Relaxed structures from a DFT study of randomly placed V atoms on Al sites in NiAl (Pm-3m); 2.8 per 100 lattice sites, or 6% of the Al sites, begun with parallel moments

They can include metastable forms, forms that only their symmetry keeps from distorting, and reference structures, such as a clean host or a free molecule. Many lattices were held, and may come from another functional. Learned potentials proposed many of the starting structures, and made any amorphous part.

A periodic cell (100 Al, 106 Ni and 6 V atoms, net moment 2 μB), relaxed in PBEsol with the lattice free:
212
Lattice="0.0031 -11.4583 5.7284 2.8631 -5.719 -11.4346 14.3317 2.8599 2.8626" pbc="T T T"
Al 4.292 -7.153 -10.012
Ni 2.877 -8.563 -8.559
Ni 5.709 -8.555 -8.572
Ni 2.884 -5.735 -8.565
Ni 5.705 -5.738 -8.562
Ni 8.624 -5.703 -8.56
Ni 11.448 -5.707 -8.548
Al 4.292 -10.023 -7.151
V 4.291 -7.151 -7.162
Al 4.298 -12.873 -7.135
Al 7.159 -10.011 -7.146
Al 7.172 -7.158 -7.145
Al 10.033 -7.16 -7.146
Al 12.897 -7.151 -7.146
Al 4.298 -4.288 -7.14
Al 7.161 -4.299 -7.139
V 10.034 -4.286 -7.147
Al 12.898 -4.288 -7.144
Al 15.761 -4.289 -7.142
Ni 2.863 -14.311 -5.707
Ni 5.724 -14.318 -5.703
Ni 2.849 -11.458 -5.714
Ni 5.75 -11.429 -5.69
Ni 8.579 -11.412 -5.696
Ni 11.475 -11.446 -5.713
Ni 2.87 -8.569 -5.742
Ni 5.702 -8.56 -5.742
Ni 8.602 -8.598 -5.703
Ni 11.486 -8.59 -5.717
Ni 14.323 -8.586 -5.714
Ni 5.719 -5.786 -5.721
Ni 2.86 -5.721 -5.712
Ni 8.613 -5.736 -5.721
Ni 11.451 -5.706 -5.736
Ni 14.33 -5.725 -5.713
Ni 2.845 -2.871 -5.69
Ni 8.618 -2.874 -5.735
Ni 11.436 -2.876 -5.728
Ni 14.329 -2.858 -5.72
Ni 5.732 -2.846 -5.716
Al 4.298 -15.743 -4.275
Al 7.172 -15.74 -4.278
Al 4.304 -12.874 -4.278
Al 7.172 -12.876 -4.282
Al 10.026 -12.881 -4.279
Al 12.894 -12.885 -4.279
Al 4.295 -10.013 -4.287
V 7.164 -9.981 -4.276
Al 10.039 -10.016 -4.281
Al 12.899 -10.021 -4.279
Al 15.759 -10.021 -4.28
Al 4.288 -7.162 -4.278
V 7.148 -7.203 -4.282
Al 10.032 -7.163 -4.284
Al 12.894 -7.155 -4.284
Al 15.761 -7.158 -4.281
V 1.431 -4.289 -4.278
Al 4.303 -4.301 -4.284
Al 7.163 -4.315 -4.29
Al 10.029 -4.303 -4.282
Al 12.898 -4.293 -4.281
Al 15.76 -4.289 -4.281
Al 10.03 -1.431 -4.283
Al 12.899 -1.433 -4.284
Al 15.767 -1.43 -4.285
Ni 2.866 -14.305 -2.851
Ni 5.75 -11.426 -2.865
Ni 8.584 -11.414 -2.863
Ni 8.597 -8.585 -2.858
Ni 14.329 -8.593 -2.852
Ni 5.751 -5.761 -2.86
Ni 8.582 -5.765 -2.866
Ni 2.833 -5.705 -2.858
Ni 14.324 -5.734 -2.852
Ni 2.847 -2.881 -2.869
Ni 5.739 -2.868 -2.853
Ni 8.601 -2.87 -2.854
Ni 11.456 -2.862 -2.851
Ni 5.729 -14.313 -2.848
Ni 8.616 -14.341 -2.815
Ni 11.451 -14.329 -2.824
Ni 14.344 -14.315 -2.849
Ni 2.859 -11.455 -2.848
Ni 14.332 -11.454 -2.846
Ni 11.472 -11.449 -2.846
Ni 2.848 -8.601 -2.839
Ni 5.726 -8.592 -2.84
Ni 11.486 -8.59 -2.841
Ni 11.472 -5.734 -2.845
Ni 14.344 -2.842 -2.835
Al 4.298 -12.885 -1.417
Al 7.169 -12.879 -1.422
Al 10.033 -12.878 -1.42
Al 12.898 -12.887 -1.417
Al 15.765 -12.885 -1.41
Al 1.428 -10.024 -1.418
Al 4.295 -10.029 -1.414
Al 7.169 -10.018 -1.413
Al 10.037 -10.025 -1.417
Al 12.9 -10.025 -1.417
Al 15.762 -10.022 -1.416
Al 1.429 -7.156 -1.422
Al 4.289 -7.158 -1.422
Al 7.167 -7.167 -1.417
Al 10.039 -7.16 -1.417
Al 12.905 -7.157 -1.418
Al 15.767 -7.155 -1.42
Al 1.431 -4.292 -1.417
Al 4.3 -4.3 -1.426
Al 7.169 -4.303 -1.428
Al 10.031 -4.304 -1.428
Al 12.899 -4.295 -1.421
Al 15.765 -4.302 -1.423
Al 1.431 -1.43 -1.428
Al 4.298 -1.431 -1.431
Al 7.169 -1.437 -1.428
Al 10.034 -1.433 -1.426
Al 12.894 -1.432 -1.423
Ni 5.731 -11.455 0.015
Ni 14.332 -11.451 0.007
Ni 2.864 -11.442 0.015
Ni 8.604 -11.45 0.02
Ni 11.47 -11.448 0.016
Ni 2.864 -8.591 0.013
Ni 5.726 -8.593 0.022
Ni 8.611 -8.589 0.024
Ni 11.474 -8.594 0.011
Ni 14.33 -8.593 0.011
Ni 2.869 -5.736 0.017
Ni 5.726 -5.729 0.009
Ni 8.602 -5.737 0.016
Ni 11.472 -5.735 0.014
Ni 14.33 -5.733 0.014
Ni 2.872 -2.858 0.004
Ni 5.734 -2.869 0.003
Ni 8.602 -2.877 0.006
Ni 11.455 -2.868 0.01
Ni 14.354 -2.844 -0.012
Ni 2.858 0 -0.002
Ni 5.751 0.01 -0.029
Ni 8.584 0.016 -0.026
Ni 11.463 0 0.007
Ni 14.346 -0.022 -0.011
Al 1.432 -12.882 1.445
Al 4.299 -12.888 1.447
Al 7.172 -12.895 1.443
Al 1.431 -10.023 1.441
Al 4.297 -10.024 1.448
Al 7.168 -10.024 1.44
Al 10.038 -10.021 1.448
Al 12.908 -10.026 1.448
Al 15.765 -10.025 1.449
Al 1.429 -7.161 1.439
Al 4.301 -7.161 1.443
Al 7.167 -7.164 1.44
Al 10.038 -7.164 1.446
Al 12.901 -7.161 1.442
Al 1.431 -4.297 1.434
Al 4.294 -4.296 1.439
Al 7.168 -4.303 1.43
Al 10.037 -4.301 1.433
Al 12.901 -4.296 1.434
Al 4.303 -1.428 1.434
Al 7.172 -1.427 1.426
Al 10.029 -1.43 1.429
Al 12.902 -1.438 1.431
Al 10.026 1.434 1.431
Al 12.904 1.427 1.429
Ni 5.746 -2.869 2.842
Ni 11.472 -11.455 2.869
Ni 14.356 -11.482 2.893
Ni 2.863 -11.445 2.87
Ni 5.756 -11.441 2.889
Ni 8.588 -11.438 2.89
Ni 2.858 -8.589 2.867
Ni 5.754 -8.612 2.883
Ni 8.584 -8.611 2.89
Ni 11.482 -8.593 2.868
Ni 14.331 -8.587 2.875
Ni 2.868 -5.742 2.859
Ni 5.735 -5.725 2.855
Ni 8.605 -5.728 2.859
Ni 11.47 -5.727 2.864
Ni 14.329 -5.725 2.871
Ni 8.607 -2.87 2.854
Ni 11.464 -2.862 2.858
Ni 14.328 -2.872 2.874
Ni 11.471 -0.005 2.857
Ni 14.327 -0.005 2.865
Al 1.436 -10.021 4.296
Al 4.3 -10.022 4.297
V 7.171 -10.032 4.291
Al 10.041 -10.025 4.299
Al 12.904 -10.027 4.304
Al 4.301 -7.159 4.3
Al 7.167 -7.153 4.297
Al 10.038 -7.165 4.297
Al 12.9 -7.16 4.301
Al 7.172 -4.3 4.29
Al 10.038 -4.305 4.292
Al 12.894 -4.301 4.297
Al 12.9 -1.436 4.296
Ni 5.754 -8.615 5.693
Ni 8.583 -8.606 5.699
Ni 11.477 -8.599 5.737
Ni 14.333 -8.583 5.735
Ni 11.471 -5.735 5.733
Ni 14.329 -5.727 5.737
Ni 14.321 -2.881 5.725
Al 7.17 -10.024 7.153
Al 12.899 -7.162 7.16
Ni 14.331 -8.587 8.583

A periodic cell (100 Al, 106 Ni and 6 V atoms, net moment 1.7 μB), relaxed in PBEsol with the lattice free:
212
Lattice="-2.8659 5.7099 -11.4337 2.868 -11.4171 -5.716 -14.3645 -2.8629 0.0048" pbc="T T T"
Ni -0.016 -5.687 -17.133
Al -12.923 -7.139 -15.72
Al -10.051 -7.143 -15.712
Al -7.183 -7.139 -15.725
Al -4.305 -7.137 -15.717
Al -7.179 -4.287 -15.712
Al -4.312 -4.285 -15.719
V -1.429 -4.274 -15.726
Ni -11.502 -8.566 -14.289
Ni -8.591 -8.544 -14.27
Ni -14.383 -5.729 -14.312
Ni -11.489 -5.709 -14.291
Ni -8.599 -5.737 -14.266
Ni -5.77 -5.735 -14.277
Ni -2.84 -5.683 -14.331
Ni -0.015 -5.687 -14.324
Ni -14.358 -2.852 -14.289
Ni -11.484 -2.863 -14.296
Ni -8.618 -2.853 -14.29
Ni -5.746 -2.85 -14.289
Ni -2.846 -2.876 -14.307
Al -12.937 -9.997 -12.856
Al -10.054 -9.989 -12.859
Al -12.933 -7.143 -12.861
Al -10.058 -7.143 -12.859
V -7.182 -7.14 -12.857
Al -4.294 -7.137 -12.867
Al -1.441 -7.134 -12.871
Al -12.929 -4.287 -12.866
Al -10.049 -4.291 -12.862
Al -7.176 -4.286 -12.859
Al -4.305 -4.285 -12.867
Al -1.429 -4.28 -12.861
Al -15.792 -1.433 -12.863
Al -12.921 -1.432 -12.861
Al -10.052 -1.428 -12.866
Al -7.18 -1.43 -12.863
Al -4.307 -1.426 -12.869
Al -1.43 -1.425 -12.867
Al -7.176 1.421 -12.861
Al -4.301 1.426 -12.862
Ni -11.502 -8.56 -11.43
Ni -8.604 -8.544 -11.446
Ni -5.745 -8.522 -11.439
Ni -2.863 -8.548 -11.415
Ni -0.037 -8.544 -11.418
Ni -5.736 -5.753 -11.436
Ni -14.353 -5.707 -11.423
Ni -11.501 -5.706 -11.428
Ni -8.606 -5.729 -11.448
Ni -2.863 -5.719 -11.406
Ni -0.022 -5.726 -11.409
Ni -14.362 -2.86 -11.438
Ni -11.486 -2.866 -11.441
Ni -8.625 -2.859 -11.442
Ni -5.739 -2.849 -11.447
Ni -2.866 -2.836 -11.432
Ni -14.359 -0.006 -11.436
Ni -11.484 -0.007 -11.435
Ni -8.62 -0.002 -11.444
Ni -5.74 -0.002 -11.448
Ni -2.866 -0.003 -11.437
Ni -14.35 2.847 -11.428
Ni -11.49 2.845 -11.434
Ni -8.616 2.845 -11.432
Ni -5.742 2.841 -11.434
Ni -2.864 2.836 -11.433
Al -12.934 -10.002 -10.001
Al -10.06 -9.993 -10.001
Al -7.184 -9.994 -10.006
Al -4.31 -9.991 -10.005
Al -12.934 -7.147 -9.996
Al -10.05 -7.141 -10.002
Al -7.178 -7.137 -9.996
V -4.299 -7.145 -10.001
V -1.459 -7.134 -10.005
Al -12.927 -4.282 -9.998
Al -10.049 -4.286 -10.001
Al -7.177 -4.286 -10.003
Al -4.311 -4.284 -10.004
Al -1.438 -4.277 -10.004
Al -15.793 -1.44 -10
Al -12.926 -1.433 -10.006
Al -10.05 -1.432 -9.996
Al -7.179 -1.431 -10.01
Al -4.31 -1.429 -10.005
Al -1.429 -1.426 -10.002
Al -15.799 1.417 -10.002
Al -12.92 1.422 -9.995
Al -10.051 1.415 -9.999
Al -7.181 1.418 -10.006
Al -4.306 1.418 -10.007
Al -4.3 4.274 -10.007
Ni -11.491 -11.421 -8.566
Ni -8.618 -11.421 -8.56
Ni -5.759 -11.419 -8.567
Ni -11.49 -8.569 -8.571
Ni -8.624 -8.574 -8.561
Ni -5.732 -8.558 -8.582
Ni -2.878 -8.551 -8.587
Ni -0.031 -8.546 -8.595
Ni -14.361 -5.717 -8.568
Ni -11.492 -5.717 -8.57
Ni -8.63 -5.711 -8.565
Ni -5.72 -5.735 -8.58
Ni -2.878 -5.722 -8.585
Ni -0.02 -5.727 -8.587
Ni -14.341 -2.838 -8.553
Ni -11.513 -2.848 -8.559
Ni -8.593 -2.844 -8.555
Ni -5.761 -2.828 -8.555
Ni -2.868 -2.84 -8.572
Ni -11.513 -0.028 -8.555
Ni -8.584 -0.024 -8.553
Ni -5.762 -0.021 -8.555
Ni -2.869 -0.005 -8.575
Ni -5.735 2.843 -8.595
Ni -2.867 2.835 -8.581
Ni -8.635 2.872 -8.565
Ni -14.35 -0.024 -8.55
Al -10.06 -12.851 -7.138
Al -10.059 -9.997 -7.138
Al -7.184 -9.988 -7.14
Al -4.312 -9.997 -7.139
Al -1.438 -9.991 -7.137
Al 1.43 -9.987 -7.149
Al -12.929 -7.144 -7.14
Al -10.054 -7.143 -7.139
Al -7.181 -7.135 -7.145
Al -4.308 -7.139 -7.141
Al -1.444 -7.136 -7.141
Al 1.43 -7.133 -7.147
Al -12.931 -4.291 -7.14
Al -10.054 -4.278 -7.143
Al -7.177 -4.289 -7.145
Al -4.312 -4.279 -7.143
Al -1.435 -4.28 -7.148
V -12.923 -1.433 -7.147
Al -10.051 -1.43 -7.142
V -7.179 -1.431 -7.14
Al -4.306 -1.429 -7.143
Al -1.43 -1.423 -7.145
Al -10.048 1.414 -7.142
Al -7.179 1.425 -7.146
Al -4.307 1.42 -7.147
Al -1.435 1.427 -7.14
Ni -11.511 -11.436 -5.698
Ni -8.611 -11.422 -5.71
Ni -5.752 -11.418 -5.717
Ni -2.885 -11.425 -5.725
Ni 0.016 -11.404 -5.7
Ni -11.491 -8.566 -5.71
Ni -8.615 -8.573 -5.705
Ni -5.748 -8.57 -5.702
Ni -2.883 -8.566 -5.697
Ni 0.016 -8.578 -5.69
Ni -11.494 -5.716 -5.708
Ni -8.625 -5.714 -5.71
Ni -5.743 -5.709 -5.703
Ni -2.873 -5.701 -5.695
Ni -0.003 -5.702 -5.716
Ni -2.867 -2.859 -5.716
Ni -0.004 -2.861 -5.718
Ni -14.345 -2.844 -5.73
Ni -11.518 -2.849 -5.734
Ni -8.591 -2.848 -5.725
Ni -5.763 -2.84 -5.727
Ni -14.336 -0.026 -5.734
Ni -11.519 -0.024 -5.729
Ni -8.591 -0.031 -5.724
Ni -5.764 -0.037 -5.731
Ni -2.865 -0.006 -5.713
Al -10.061 -9.997 -4.284
Al -7.18 -10.001 -4.28
Al -12.931 -7.142 -4.284
Al -10.059 -7.14 -4.282
Al -7.183 -7.137 -4.286
Al -4.312 -7.138 -4.281
Al -1.437 -7.138 -4.285
Al 1.433 -7.129 -4.287
Al -12.929 -4.287 -4.283
Al -10.057 -4.282 -4.287
Al -7.185 -4.283 -4.284
Al -4.311 -4.278 -4.284
Al -1.433 -4.279 -4.281
Al -12.929 -1.435 -4.278
Al -10.057 -1.435 -4.291
Al -7.18 -1.431 -4.275
Al -4.308 -1.432 -4.286
Al -1.431 -1.425 -4.287
Al -4.312 1.419 -4.285
Al -1.437 1.432 -4.285
Ni -11.493 -5.708 -2.859
Ni -8.624 -5.713 -2.862
Ni -5.751 -5.7 -2.861
Ni -2.876 -5.7 -2.862
Ni -0.004 -5.703 -2.858
Ni -8.619 -2.858 -2.85
Ni -2.869 -2.855 -2.854
Ni 0.003 -2.847 -2.853
Ni -2.873 -0.01 -2.855
Ni -14.364 -2.866 -2.844
Ni -11.489 -2.863 -2.846
Ni -5.739 -2.861 -2.848
Ni -5.74 -0.018 -2.844
Al -12.931 -4.289 -1.419
Al -10.056 -4.294 -1.426
Al -7.188 -4.284 -1.427
Al -10.052 -1.435 -1.423
Al -7.186 -1.435 -1.426
Al -4.309 -1.433 -1.42
Al -1.434 -1.432 -1.422

A periodic cell (100 Al, 106 Ni and 6 V atoms), relaxed in PBEsol with the lattice free:
212
Lattice="0.0008 -5.7206 11.464 -8.5795 8.586 5.7339 -11.4339 -8.5808 -2.8667" pbc="T T T"
Al -12.868 -7.151 -1.432
Al -10.002 -7.148 -1.436
Ni -11.428 -8.582 -0.006
Ni -14.301 -5.719 0
Ni -11.44 -5.717 0.001
Ni -8.556 -5.697 -0.013
Ni -8.552 -2.883 -0.011
Ni -5.739 -2.878 -0.012
Ni -0.006 -0.003 0.003
Al -12.868 -7.149 1.434
Al -10.007 -7.147 1.43
Al -15.73 -4.284 1.436
Al -12.87 -4.286 1.43
Al -10.003 -4.284 1.428
Al -7.143 -4.29 1.442
Al -4.286 -4.29 1.429
Al -12.868 -1.425 1.429
Al -9.999 -1.428 1.432
Al -7.144 -1.429 1.43
Al -4.292 -1.431 1.432
Al -1.432 -1.433 1.435
Al -4.293 1.432 1.439
Ni -17.137 0.021 2.85
Ni -11.454 -11.417 2.886
Ni -11.451 -8.598 2.872
Ni -8.58 -8.582 2.857
Ni -14.298 -5.706 2.858
Ni -11.426 -5.708 2.852
Ni -8.582 -5.717 2.868
Ni -5.711 -5.721 2.871
Ni -17.159 -2.865 2.875
Ni -14.296 -2.86 2.873
Ni -11.434 -2.859 2.859
Ni -8.575 -2.861 2.869
Ni -5.713 -2.857 2.876
Ni -2.862 -2.865 2.859
Ni -14.313 0.009 2.854
Ni -11.426 -0.002 2.861
Ni -8.571 0.003 2.864
Ni -5.722 0.005 2.87
Ni -2.862 -0.001 2.858
Ni -8.567 2.865 2.87
Ni -5.72 2.864 2.871
V -12.871 -10.006 4.29
Al -10.008 -10.009 4.309
Al -10.012 -7.152 4.306
Al -7.144 -7.153 4.29
Al -12.868 -7.14 4.29
Al -15.725 -4.289 4.298
Al -12.861 -4.288 4.3
Al -10.004 -4.291 4.306
Al -7.147 -4.288 4.301
Al -4.285 -4.292 4.306
Al -18.585 -1.424 4.296
Al -15.732 -1.423 4.299
Al -12.864 -1.426 4.3
Al -10.002 -1.426 4.295
Al -7.149 -1.429 4.305
Al -4.284 -1.429 4.303
Al -1.432 -1.43 4.29
Al -15.726 1.428 4.306
Al -12.864 1.435 4.299
Al -10.002 1.431 4.299
Al -7.148 1.433 4.303
Al -4.287 1.433 4.3
Al -12.876 4.295 4.295
Al -10.008 4.296 4.303
Al -7.147 4.295 4.302
Ni -11.467 -11.423 5.707
Ni -14.241 -8.578 5.731
Ni -11.499 -8.581 5.724
Ni -8.545 -8.558 5.735
Ni -11.466 -5.734 5.747
Ni -8.545 -5.745 5.744
Ni -5.737 -5.742 5.746
Ni -17.16 -2.859 5.738
Ni -14.303 -2.854 5.724
Ni -5.714 -2.859 5.727
Ni -11.409 -2.83 5.743
Ni -17.167 -0.003 5.743
Ni -14.301 -0.004 5.736
Ni -11.419 -0.016 5.746
Ni -5.715 0.011 5.723
Ni -2.837 -0.011 5.739
Ni -14.318 2.881 5.727
Ni -11.431 2.866 5.728
Ni -8.576 2.867 5.73
Ni -5.725 2.862 5.739
Ni -11.434 5.73 5.729
Ni -8.574 5.73 5.728
Ni -14.277 -5.719 5.751
Ni -8.599 -2.837 5.751
Ni -2.834 -2.842 5.753
Ni -8.595 -0.014 5.751
Al -12.866 -10.014 7.173
Al -10.005 -10.006 7.164
Al -15.718 -7.151 7.16
Al -10.006 -7.158 7.165
V -7.144 -7.151 7.161
Al -4.291 -7.154 7.169
V -12.865 -7.144 7.16
Al -15.725 -4.288 7.168
Al -12.861 -4.278 7.164
Al -10.008 -4.299 7.165
Al -7.146 -4.283 7.164
Al -4.283 -4.291 7.161
Al -1.429 -4.3 7.164
Al -18.591 -1.43 7.169
Al -15.722 -1.427 7.166
Al -12.864 -1.431 7.162
V -10.005 -1.428 7.166
Al -7.137 -1.43 7.164
Al -4.287 -1.423 7.167
Al -15.725 1.435 7.165
Al -12.865 1.433 7.163
Al -10.007 1.435 7.164
Al -7.151 1.428 7.167
Al -4.284 1.431 7.167
Al -10.006 4.296 7.163
Al -7.153 4.294 7.166
Ni -11.442 -11.444 8.608
Ni -8.527 -11.448 8.607
Ni -14.279 -8.559 8.586
Ni -11.471 -8.557 8.594
Ni -8.517 -8.578 8.609
Ni -5.767 -8.579 8.6
Ni -17.166 -5.72 8.587
Ni -14.275 -5.735 8.566
Ni -11.464 -5.743 8.586
Ni -8.545 -5.735 8.582
Ni -5.731 -5.727 8.577
Ni -2.858 -5.728 8.606
Ni -17.157 -2.857 8.591
Ni -5.708 -2.856 8.604
Ni -14.298 -2.849 8.597
Ni -11.418 -2.834 8.584
Ni -8.603 -2.835 8.576
Ni -2.835 -2.847 8.577
Ni -14.294 0.005 8.595
Ni -11.418 -0.013 8.579
Ni -8.6 -0.017 8.578
Ni -5.719 0.004 8.602
Ni -11.435 2.868 8.601
Ni -8.579 2.868 8.599
Ni -5.727 2.868 8.598
Ni -8.576 5.726 8.592
Al -12.864 -10.007 10.031
Al -10.001 -10.006 10.021
V -7.143 -10.014 10.037
Al -4.296 -7.153 10.031
Al -15.724 -7.142 10.031
Al -12.872 -7.144 10.04
Al -10.001 -7.148 10.028
Al -7.143 -7.142 10.036
Al -18.586 -4.286 10.033
Al -15.725 -4.292 10.023
Al -12.864 -4.29 10.03
Al -10.003 -4.289 10.026
Al -7.147 -4.287 10.027
Al -4.285 -4.29 10.029
Al -1.429 -4.288 10.033
Al -15.731 -1.427 10.035
Al -12.864 -1.425 10.03
Al -10.005 -1.427 10.037
Al -7.15 -1.427 10.027
Al -4.283 -1.426 10.029
Al -12.861 1.432 10.032
Al -10.004 1.426 10.031
Al -7.149 1.426 10.027
Al -10.008 4.298 10.033
Al -7.158 4.295 10.035
Ni -14.301 -8.582 11.467
Ni -11.435 -8.575 11.471
Ni -17.137 -5.698 11.485
Ni -14.319 -5.694 11.493
Ni -11.425 -5.715 11.469
Ni -8.573 -5.705 11.474
Ni -5.714 -5.707 11.471
Ni -2.865 -5.724 11.467
Ni -17.128 -2.884 11.474
Ni -14.309 -2.881 11.472
Ni -11.435 -2.856 11.468
Ni -8.571 -2.856 11.469
Ni -5.715 -2.857 11.464
Ni -2.872 -2.868 11.476
Ni -14.306 0.024 11.471
Ni -11.435 0.001 11.473
Ni -8.573 0.001 11.477
Ni -5.721 -0.001 11.467
Ni -11.427 2.854 11.459
Ni -8.578 2.852 11.462
Al -15.726 -7.152 12.899
Al -18.586 -4.277 12.899
V -15.724 -4.291 12.9
Al -12.868 -4.285 12.905
Al -10.007 -4.284 12.899
Al -7.144 -4.285 12.899
Al -15.726 -1.429 12.893
Al -12.871 -1.428 12.904
Al -10.003 -1.426 12.899
Al -7.145 -1.428 12.9
Al -4.287 -1.427 12.899
Al -10.01 1.432 12.902
Al -7.147 1.438 12.901
Ni -14.342 -2.868 14.337
Ni -11.421 -2.851 14.333
Ni -11.43 0.004 14.337
Ni -8.568 0.003 14.338
Ni -5.72 -0.001 14.327
Ni -8.583 2.857 14.335
Al -10.008 1.436 15.766
Al -7.143 1.437 15.766
